DFT results

Li2BrCl (R-3m) was studied in r2SCAN meta-GGA, where its magnetic moment equals 0.00 μB/atom.
Within r2SCAN+rVV10, the (10-11) surface of AlB2-type HfB2 (P6/mmm) is found to have a work function of 4.36 eV. Measurements on HfB2 (P6/mmm) find a work function of 3.5 eV (thermionic emission).
magnesium bromide (P-3m1) was studied in r2SCAN+rVV10, where its bulk modulus equals 21 GPa.
Within r2SCAN+rVV10, aluminum phosphate (I-4) is found to have a shear modulus of 23 GPa and a Young's modulus of 51 GPa. Experimentally, AlPO4 (α-quartz type, P3121) has a shear modulus of 33.02 GPa (298 K, Hill average from single-crystal constants, ultrasonic pulse).
Within r2SCAN+rVV10, Lu2RhTl (P4/mmm) is found to have a calculated band gap of 0.00 eV.
Within r2SCAN meta-GGA, Y16NiRu15O48 (P-1) is found to have a formation energy of -2.45 eV/atom.
Within r2SCANh, Be8Cd7SnGe16P32 (I-4) (spin-unpolarized) is found to have a density of 4.10 g/cm³.
the Nb5GaSi2(213) surface (I4/mcm) was studied in r2SCAN meta-GGA, where its adsorption energy of whole H2 in r2SCAN equals -0.68 eV.